the reaction AlClI2* → AlI2* + Cl* on Al/Rh-terminated RhAl(110) by r2SCAN+rVV10//rev-vdW-DF2 (remark: the same calculation in rev-vdW-DF2 missed its lab check; a pose with a barely broken bond is lower; the saddle has no imaginary mode on a rigid slab) -> activation barrier from the adsorbed reactant 0.05 eV
dissociation of adsorbed NHN into adsorbed NH and N on Ru(10-15) by RPBE//rev-vdW-DF2 -> activation barrier from the adsorbed reactant 0.30 eV
CHCHCCHCH* → CHCHCCH* + CH* on Cu(111) by optB88-vdW//rev-vdW-DF2 (remark: the same calculation in rev-vdW-DF2 missed its lab check) -> activation barrier from the adsorbed reactant 2.09 eV
TaNBr* decomposition to TaBr* + N* on the N termination of ε-TaN(10-11) by RPBE//rev-vdW-DF2 (remark: the saddle has no imaginary mode on a rigid slab) -> activation barrier from the adsorbed reactant 1.36 eV
elementary step SiN(CH3)2* → N(CH3)2* + Si* on the Si-terminated (111) surface of NiSi2 by rev-vdW-DF2 (remark: this method missed its lab check) -> activation barrier from the adsorbed reactant 0.62 eV
CH2C(CH)CCH* → CH2C(C)CCH* + H* on Ru/Si-terminated RuSi(110) with the CsCl structure by RPBE//rev-vdW-DF2 (remark: the surface itself rearranges) -> activation barrier from the adsorbed reactant 1.17 eV
Mo(CO)2* → Mo(CO)* + CO* on Mo(110) precovered with 10.7 N atoms/nm², A = 1.12 nm² by r2SCAN+rVV10//rev-vdW-DF2 (remark: the same calculation in rev-vdW-DF2 missed its lab check on clean surfaces' barriers; the surface itself rearranges; the layer has a lower arrangement that the search missed; the barrier may be too high, as the path starts above the reactants' lowest state; the layer rearranges into a higher form than its reference, and a lower one may exist) -> activation barrier from the adsorbed reactant 1.85 eV, reverse activation barrier from the separately adsorbed products 2.15 eV
dissociation of adsorbed RhO2 into adsorbed RhO and O on Rh(111) by r2SCAN+rVV10//rev-vdW-DF2 (remark: the same calculation in rev-vdW-DF2 missed its lab check; the slab's lower magnetic state isn't used) -> activation barrier from the adsorbed reactant 0.22 eV
reaction cyclo[C(CH3)(O)CHCHCHCH]* → (MeCp)* + O* on Ir(111) by r2SCAN+rVV10//rev-vdW-DF2 (remark: the same calculation in rev-vdW-DF2 missed its lab check) -> activation barrier from the adsorbed reactant 0.93 eV
the reaction AlH(CH3)I* → AlHI* + CH3* on Al-terminated θ-CuAl2(001) by optB88-vdW//rev-vdW-DF2 (remark: the same calculation in rev-vdW-DF2 missed its lab check) -> activation barrier from the adsorbed reactant 0.61 eV, energy of the transition state relative to the gas-phase reactant -1.30 eV
SiCl2F2* → SiCl2F* + F* on the Si/Ti-terminated C54-TiSi2(131) surface (lattice parameters a < b < c) by r2SCAN+rVV10//rev-vdW-DF2 (remark: the same calculation in rev-vdW-DF2 missed its lab check; DFT didn't follow the whole path) -> activation barrier from the adsorbed reactant 0.32 eV, energy of the transition state relative to the gas-phase reactant -0.46 eV
the reaction SiHF2* → SiHF* + F* on Si-terminated tetragonal MoSi2(112) by optB88-vdW//rev-vdW-DF2 (remark: the same calculation in rev-vdW-DF2 missed its lab check; the saddle is mainly another motion than the bond's breaking) -> activation barrier from the adsorbed reactant 0.47 eV